crystal; space group; case; functional; remark; result
solid SrF₂; Fm-3m; etch reaction SrF2(s) + 2 CH3COOH(g) → Sr(CH3COO)2(g) + 2 HF(g); HSE06-D3(BJ)//r2SCAN+rVV10; only r2SCAN+rVV10 has a lab check's verdict; total reaction energy per atom removed 3.80 eV
rutile (TiO₂); -; (F_{O}–F_{O}) defect complex, charge 0, spin 1, about C2 symmetry, nucleus: Ti with 6 O at 1.87 to 2.03 Å, 2.87 Å from the atom with the most spin, mean of 2 alike; DD-PBE0 on HSE06 geometries; "hardly checked against measurements for such a metal; the orbital term is left out, and may be large"; ⁴⁷Ti anisotropic hyperfine coupling b (A∥ = a + 2b) -0.75 MHz
(101̄0) face of α-quartz SiO₂ carrying 7.6 vicinal silanol groups per nm²; -; etch step (*O)3SiF + HF(g) + NH3(g) → (*O)2SiF2 + *OH + NH3(g) (HF breaking the Si-O back bond, with NH3 as the proton's relay), 1.31 nm² supercell; HSE06-D3(BJ)//r2SCAN+rVV10 with a ωB97M-V cluster correction; "not checked against measurements; a better way to the gas may need less; the reference surface relaxed to a lower form"; energy required to desorb the volatile reaction product 0.33 eV
amorphous In-Ga-Zn oxide (In:Ga:Zn = 5:1:6); -; O atom (bonded to 3 In at 2.07 to 2.08 Å), defect-free, quenched sample 5; LAK on r2SCAN geometries; "such values missed their lab check; a learned potential made the glass"; ¹⁷O quadrupole coupling C_Q (eQV_zz/h) 4.24 MHz
O(ads) on Mo(110) precovered with acac (C5H7O2) at 2.3 ligands/nm²; -; 1.75 nm² cell, acac: acetylacetonate; rev-vdW-DF2; the layer has a lower arrangement that the search missed; nearest-neighbour O_ads–Mo_surf distance 2.04 angstrom
α-Al₂O₃; R3̄c; point defect Niᵢ, charge +1, spin 1/2, about Ci symmetry, nucleus: O with 4 Al at 1.87 to 2.04 Å and 1 Ni at 2.13 Å, 2.13 Å from the atom with the most spin, mean of 2 alike; r2SCAN on HSE06 geometries; -; "¹⁷O nuclear quadrupole coupling e²Qq/h 1.82 MHz; Voronoi spin population of the atom -0.008 electrons"
B4 ZnO; -; (N_{O}–Ag_{Zn}) defect complex, charge -1, spin 1/2, about C3v symmetry, nucleus: O with 4 Zn at 1.95 to 2.02 Å, 3.08 Å from the atom with the most spin, mean of 3 alike; HSE06; -; "¹⁷O A_iso -10.5 MHz; ¹⁷O anisotropic HFCC A_aniso (A∥ = A_iso + 2A_aniso) -2.99 MHz; ¹⁷O nuclear quadrupole coupling e²Qq/h 0.54 MHz; EFG asymmetry parameter η 0.21; Voronoi spin population of the atom 0.016 electrons; site-projected net spin of s character (PAW sphere) 0.001 electrons"
gaseous Pt(CH3O)2F4; -; -; ωB97M-V//ωB97X-D3(BJ); "the singlet is spin-contaminated, so the true gap may be twice this; strong spin-orbit coupling is left out"; singlet energy relative to the triplet 0.5 kJ mol⁻¹
Hf1 O2; Pca2₁; (La_{Hf}–F_{O}) defect complex, charge +1, spin 1/2, on the O site with 3 Hf at a mean 2.10 Å, about C1 symmetry, nucleus: Hf with 7 O at 2.03 to 2.26 Å, 4.01 Å from the atom with the most spin; HSE06; "a lower, rearranged state exists; the electron may be partly the host's own; the isotropic part lacks core polarization"; "isotropic hyperfine coupling constant of ¹⁷⁷Hf 14.0 MHz; dipolar ¹⁷⁷Hf hyperfine coupling constant T (A∥ = a_iso + 2T) 5.02 MHz"
gaseous Nb(SiMe3)Cl4; -; name: tetrachloro(trimethylsilyl)niobium; G0W0@ωB97X-D3(BJ)//ωB97X-D3(BJ); not checked against measurements; "binding energy of occupied level 7, counted from the highest, with levels of like energy grouped 12.5 eV; binding energy of occupied level 8, counted from the highest, with levels of like energy grouped 12.8 eV; binding energy of occupied level 9, counted from the highest, with levels of like energy grouped 13.2 eV; binding energy of occupied level 10, counted from the highest, with levels of like energy grouped 13.5 eV; binding energy of occupied level 11, counted from the highest, with levels of like energy grouped 13.9 eV; binding energy of occupied level 12, counted from the highest, with levels of like energy grouped 14.0 eV"
a-InGaO (In:Ga = 1:1); -; "O atom (bonded to 1 In and 2 Ga; 2.57 Å from the defect) at an O vacancy holding one H (charge -1; as H on metal; the missing O was bonded to 3 In and 1 Ga; nearest metals In at 1.6 Å, Ga at 1.7 Å, In at 2.4 Å, In at 2.4 Å and Ga at 3.6 Å)"; r²SCAN; "such values missed their lab check; a learned potential made the glass; metals trap two of the electrons, and in HSE06 such forms are almost never as stable as charge +1"; "¹⁷O quadrupole coupling C_Q (eQV_zz/h) 4.08 MHz; EFG asymmetry parameter η 0.47"
amorphous InGaZnO_x (In/Ga/Zn molar ratio 1/3/6); -; "Zn atom (bonded to 4 O; 3.90 Å from the defect) at an O vacancy with one H 2.3 Å away (charge -1; as H on metal; the missing O was bonded to 1 Ga and 3 Zn; the metals nearest to the vacant site are Ga at 1.5 Å, Zn at 1.7 Å, Zn at 1.7 Å, Zn at 2.6 Å and In at 3.4 Å)"; LAK on r2SCAN geometries; "such values missed their lab check; a learned potential made the glass; metals trap two of the electrons, and in HSE06 such forms are almost never as stable as charge +1"; C_Q (e²qQ/h) of ⁶⁷Zn 20.8 MHz
amorphous In-Ga-Zn oxide (In:Ga:Zn = 10:1:1); -; "O atom (bonded to 3 In and 1 Zn; 2.83 Å from the defect) at an O vacancy holding one H (charge -1; as H on metal; the missing O was bonded to 4 In; nearest metals In at 2.0 Å, In at 2.5 Å, In at 2.5 Å, Ga at 2.7 Å and In at 3.2 Å)"; HSE06 on r2SCAN geometries; "such values missed their lab check; a learned potential made the glass; it may ionize in a larger cell; metals trap two of the electrons, and in HSE06 such forms are almost never as stable as charge +1; includes a lasting rearrangement of the glass"; ¹⁷O quadrupole coupling C_Q (eQV_zz/h) 5.76 MHz
amorphous SiOCN with 11 at.% H (Si₄₀O₄₀N₁₈C₁₀H₁₄ model); -; reaction Si-C + HBr → Si-Br + H-C of one molecule with one Si-C bond, one typical site, d(Si–C) = 1.86 Å, ∠Si–C–X = 109°, 110° and 112° to this bond, attacked Si coordination 2 O + 1 N + 1 C, leaving C coordination 2 H + 2 Si; rev-vdW-DF2 on r2SCAN+rVV10 geometries; "the same calculation in r2SCAN+rVV10 missed its lab check on reaction energies; the glass is a bond-switching model"; ΔE_rxn (vs. free molecule + empty glass, negative = favourable) 0.03 eV
In₀.₅Ga₀.₅As(110)–Al₂O₃ interface structure; -; "As atom (bonded to 1 Si at 2.42 Å, 1 Ga at 2.49 Å and 1 In at 2.67 Å; bonded to the added Si; 0.6 Å into the In0.5Ga0.5As from the interface) at a Ga dangling bond (backed by three As) with Si in place of the Ga (charge +1; spin moment 1 μB; 1.0 Å into the In0.5Ga0.5As from the interface) in a stack"; HSE06; "one small model of the interface; the alloy is an ordered stand-in"; ground-state As partial charge from intrinsic atomic orbitals -0.24 e
reaction HF* → F* + H* on Si-terminated Mo₃Si(110) precovered with 8.9 F per nm²; -; 1.35 nm² surface supercell; RPBE//rev-vdW-DF2; "the surface itself rearranges; it binds differently on the clean surface"; transition-state destabilisation relative to the clean surface, both energies referenced to the gas (positive = less stable) 0.10 eV
the reaction N2H4* → NH2NH* + H* on Ru(10-15) precovered with 2.4 Me-amd per nm²; -; 1.69 nm² cell, Me-amd: N,N'-dimethylacetamidinate; rev-vdW-DF2; "this method missed its lab check on clean surfaces' barriers; the barrier may be too high, as the path starts above the reactants' lowest state; the clean surface's cell may differ in width"; transition-state destabilisation relative to the clean surface, both energies referenced to the gas (positive = less stable) 0.73 eV
monoclinic ZrO₂; P2₁/c; (Y_{Zr}–Ga_{Zr}) defect complex, charge -2, atom: Ga with 6 O at 1.91 to 2.18 Å, part of the defect; r2SCAN ΔSCF; such values missed their lab check, which had only other elements; "Ga 2p binding energy minus that of gallium substituting for zirconium in charge state -1 -0.27 eV; initial-state component of the Ga 2p XPS chemical shift, referenced to gallium substituting for zirconium in the -1 charge state -0.28 eV; core-hole screening contribution to the Ga 2p binding-energy shift with respect to substitutional Ga_Zr with charge -1 0.01 eV"
HfO₂ on SiO₂/Si(001); -; "O atom (bonded to 1 Si at 1.62 Å and 1 Al at 1.70 Å with an angle of 136°; bonded to the added Al; at the Si/SiO2 interface at the channel's upper face) at a Si dangling bond (backed by two Si and one O) with Al in place of the Si (charge 0; 0.7 Å into the Si from the Si/SiO2 interface at the channel's upper face) in a stack"; r2SCAN ΔSCF on HSE06 geometries; "atoms' shifts narrowly missed their lab check; one small model of the interface"; O 1s CLS vs. the same atom with the defect absent -0.64 eV
gaseous GaCl2(NiPr2); -; name: dichloro(diisopropylamido)gallium; r2SCAN-D4//ωB97X-D3(BJ); this method's mean absolute error is over its lab check's limit; IE_v 8.14 eV
gaseous Ru(allyl)Br(CO)3; -; name: (allyl)bromotricarbonylruthenium; G0W0@ωB97X-D3(BJ)//ωB97X-D3(BJ); not checked against measurements; "binding energy of occupied level 7, counted from the highest, with levels of like energy grouped 14.0 eV; binding energy of occupied level 8, counted from the highest, with levels of like energy grouped 15.3 eV; binding energy of occupied level 9, counted from the highest, with levels of like energy grouped 16.2 eV; binding energy of occupied level 10, counted from the highest, with levels of like energy grouped 16.3 eV; binding energy of occupied level 11, counted from the highest, with levels of like energy grouped 16.6 eV; binding energy of occupied level 12, counted from the highest, with levels of like energy grouped 17.1 eV"
MoO₂Cl₂ + GeH₂ → MoO₂(GeH₂Cl)Cl (insertion, gas phase); -; -; ωB97X-D3(BJ); -; "change in entropy from reactants to products at 298 K and 1 bar -141.7 J/(mol K); ZPE contribution to the enthalpy of reaction 13.2 kJ mol⁻¹"
niobium replacing one host atom in the outermost plane of the copper (100) surface; -; -; rev-vdW-DF2; -; "vertical position of Nb above the clean surface's outermost atoms 0.21 angstrom; Nb displacement from the ideal lattice site 0.21 angstrom; shortest Nb–Cu distance 2.60 angstrom; Nb Bader charge 0.85 e; maximum atomic displacement d_max in the host 0.06 angstrom"
ordered Ga₀.₂₅Al₀.₇₅P; P4̄3m; point defect Siᵢ, alloy with an ordered atomic arrangement; r²SCAN; -; "silicon Bader net charge at a total defect charge of +2 0.68 e; silicon Bader net charge at a total defect charge of 0 0.55 e; silicon Bader net charge at a total defect charge of -1 0.46 e"